Crystal	Space group	System	Method	Result
monoclinic Ba15CdZr4Ti12O48	Cm, #8	-	HSE06	calculated band gap with SOC 4.15 eV; ρ 6.04 g/cm³; energy relative to competing phases 14 meV/atom
tetragonal NiRh2	I4/mmm, #139	-	r2SCAN	ΔH_f 0.05 eV per atom
orthorhombic U2NiC3	Pnma, #62	-	r2SCAN	net magnetization 0.00 μB per atom
orthorhombic tin(II) oxide carbodiimide	Pccn, #56	-	the study of doping limits (r2SCAN+rVV10, against HSE06's band edges)	p-type pinning energy relative to the VBM -0.19 eV
orthorhombic HoCoSi2	Cmcm, #63	-	r2SCAN	ρ 7.33 g/cm³; energy relative to competing phases -2 meV/atom; DOS(E_F) 0.44 per eV per atom
cubic chromium monogermanide	P213, #198	Ga at infinite dilution	r2SCAN	ΔH_sol(Ga) -0.17 eV; enthalpy of solution of Ga at saturation 0.22 eV; change in crystal volume on incorporating a single gallium impurity 0.9 Å3; heat of solution at saturation minus that from the element 0.39 eV
Zn16GeSi7O32	I-4	-	r2SCANh	calculated band gap 4.27 eV
(111)-oriented thortveitite-type indium digermanate surface	C2/m, #12	-	r2SCAN	surface formation energy 1.06 J/m2